tetragonal Re₂B (I4/mcm, no. 140) was studied in DFT-LDA, where its electronic density of states near the Fermi level (within about 0.2 eV) equals 0.420 states/eV per atom.

Within HSEsol, a 2D form of SnGeS₄ (in-plane uniaxial ε = +2%, ⊥ shortest lattice translation) is found to have an ionization energy of 7.16 eV.

trigonal Hg₄Zn₄S₇Se (P3m1, no. 156) (-4.5% strain along [0001], no Poisson relaxation) was studied in Stillinger-Weber (force field), where its strain energy Es equals 20.01 meV/atom and its longitudinal stress in uniaxial tension (+) or compression (−) equals -6.438 GPa.

Within DFT-LDA, hexagonal Pt₄GeV (P6̄m2, no. 187) ((0001) biaxial strain, ε = +2.4%) is found to have a magnetization M of 0.19 μB per atom.

Within GGA-PBEsol, orthorhombic ZrTiO₄ (Cmmm, no. 65) ((001) biaxial strain, ε = -0.5%) is found to have a d_max from Ti to its first coordination shell of 1.993 Å and a strain perpendicular to the (001) plane of 0.348 %.

Within r2SCAN meta-GGA, orthorhombic TaTi₂Al₆ (C222, no. 21) (under 5 GPa) is found to have a volume of 15.9 Å3/atom.

orthorhombic TiWO₅ (Amm2, no. 38) was studied in PET-OMat-S (machine-learned potential), where its lowest optical phonon frequency at Γ (imaginary shown as negative) equals -364.4 cm-1.

Within GFN1-xTB (tight binding), CuPt-ordered GaAlAs2 (R3m) is found to have a volume of 22.8 Å3/atom.

Within GGA-PBEsol, trigonal WMo₃N₄ (P3̄m1, no. 164) ((0001) biaxial strain, ε = -2%) is found to have a volume of 9.6 Å3/atom.

monoclinic Fe₃NiSb₄ (P2/m, no. 10) was studied in GGA-PBEsol (remark: doubtful), where its volume equals 16.7 Å3/atom.

trigonal IrCu₂ (P3̄m1, no. 164) ((0001) biaxial strain, ε = -4.5%) was studied in SCAN, where its electronic density of states near the Fermi level (within about 0.2 eV) equals 0.545 states/eV per atom.

alpha-CsReO₄ (I4₁/amd, no. 141) was studied in GGA-PBEsol, where its lowest optical phonon frequency at Γ (imaginary shown as negative) equals -57.42 cm-1, its mean high-frequency relative permittivity equals 2.664, its orientationally averaged refractive index in the long-wavelength limit equals 1.632 and its double refraction (ne − no) equals -0.004.